[rVV10] PuNi3 in R-3m: electronic DOS in a window of about ±0.4 eV centered on the Fermi energy = 1.998 states/eV per atom, DOS spin polarization near EF = 68.05 %, highest spin magnetic moment among all atomic sites = 4.521 μB
[r2SCAN meta-GGA] ordered Hf0.2Zr0.8C in C2/m, Ti substituting for Zr (Ti_Zr) (site 1 of 2), sublattice concentration 1/12: ΔE_sub = 0.56 eV
[DFT (PBEsol)] ordered Ba1.5Ca0.5Mg in P4/mmm: electronic DOS in a window of about ±0.2 eV centered on the Fermi energy = 1.116 states/eV per atom, modulus of rigidity (Hill average) = 10.02 GPa, aggregate Young's modulus Y (VRH) = 24.67 GPa, elastic constant C11 = 23.98 GPa, elastic constant C12 = 9.59 GPa, elastic constant C13 = 12.69 GPa
[MS-B86bl] Nb2Mo2AlC3 in P6_3/mmc, P substituting for C (P_C) (next to 3 Mo and 3 Nb), x_P = 16.7%: electronic DOS in a window of about ±0.4 eV centered on the Fermi energy = 0.523 states/eV per atom
[DFT (PBEsol)] W2RuPt(100) in I4/mmm, 5.8 Å thick film: surface energy = 3.62 J/m^2
[r2SCAN+SOC] Hf5Ga2Sb in Fmmm, Sn substituting for Sb (Sn_Sb), sublattice concentration 1/4: electronic DOS in a window of about ±0.4 eV centered on the Fermi energy = 0.934 states/eV per atom
[r2SCAN meta-GGA] moncheite (platinum ditelluride), Nb substituting for Pt (Nb_Pt), x_Nb = 5.56%: electronic DOS in a window of about ±0.4 eV centered on the Fermi energy = 0.409 states/eV per atom
[r2SCAN meta-GGA] TaCo4Cu in F-43m, neutral antisite Cu on the Co sublattice (Cu_Co), 24 atoms per supercell: electronic DOS in a window of about ±0.4 eV centered on the Fermi energy = 0.871 states/eV per atom, DOS spin polarization near EF = -47.07 %, total magnetic moment per cell = 20.56 μB, highest spin magnetic moment among all atomic sites = 1.671 μB
[PET-OMAD-S (machine-learned potential)] Ti3Pd in Pm-3n, Ag substituting for Pd, 1 in 8: ΔE_sub = 1.47 eV
[SOGGA] SnPt11Al4 in Pm, pair in the close arrangement: electronic DOS in a window of about ±0.4 eV centered on the Fermi energy = 0.259 states/eV per atom
[DFT (PBEsol)] Ca3BPO3 in P63/mmc, Al substituting for B, 1 in 6: ΔE_sub = 1.71 eV
[DFT-LDA] Ti2Cr2CN3(11-20) in R-3m, 5.9 Å thick film: work function = 4.15 eV
[HSE06 hybrid DFT] Lu4Rh7Ge6 in Im-3m, neutral interstitial Lu (Lu_i), 34 atoms per supercell: electronic DOS in a window of about ±0.4 eV centered on the Fermi energy = 0.261 states/eV per atom
[r2SCAN meta-GGA] ScAlSe2Te in Imm2: energy of mixing ΔE_mix (reference states: Sc2Se2Te and Al2Se2Te, both in space group Immm) = 33.28 meV atom⁻¹
[DFT (PBEsol)] SrAg3Se3 in R-3, neutral B interstitial, 28-atom cell: electronic DOS in a window of about ±0.4 eV centered on the Fermi energy = 0.306 states/eV per atom
[r2SCAN meta-GGA] CsC(010) in Pnma, 7.4 Å thick film: ⟨dNN⟩ = 2.191 Å, z_max − z_min of the slab's atomic positions = 6.159 Å, min. internuclear distance = 1.260 Å
[DFT-LDA] TlGeSbBr6 in P312, neutral O interstitial defect (O_i), 27-atom host supercell, chemical potentials taken from the elemental phases (remark: doubtful: it includes the strain energy of another functional's geometry): formation enthalpy = 1.92 eV
[r2SCAN meta-GGA] Rb4HfTe4(110) in I-42m, 5.2 Å thick film: theoretical energy gap = 2.38 eV
[DFT (PBEsol)] Ga6PAs2Sb3 in P3m1, neutral antisite Sb on the P sublattice (Sb_P), 48 atoms per supercell: average outward relaxation of the first-neighbor shell around the defect = 0.174 Å, largest displacement magnitude among host-lattice atoms = 0.187 Å
[r2SCAN+D3(BJ)] kesterite copper zinc tin selenide, Li substituting for Cu (Li_Cu) (site 1 of 2), sublattice concentration 1/8: ΔE_sub = -1.93 eV
[vdW-DF3-opt1] Y3Ge2(101) in P4/mbm, 7.3 Å thick film: electronic DOS in a window of about ±0.2 eV centered on the Fermi energy = 1.001 states/eV per atom
[rev-vdW-DF2] YPtAg(010) in Cmcm, 14.3 Å thick film (remark: doubtful: it includes the strain energy of another functional's geometry): surface energy = 1.70 J/m^2
[HSE12] ordered GaP0.75As0.25 in Pm: theoretical largest spacing between adjacent energy levels near the Fermi level = 1.513 eV, theoretical HOMO-LUMO gap = 1.513 eV [experiment: GaP0.75As0.25 (alloy, F-43m): band gap = 2.12 eV (300 K, indirect, single-crystal epitaxial film, optical measurement)]
[r2SCAN meta-GGA] Cs2VF4 in I4/mmm (remark: not the ground state): cell parameter a = 4.261 Å, unit-cell parameter c = 14.74 Å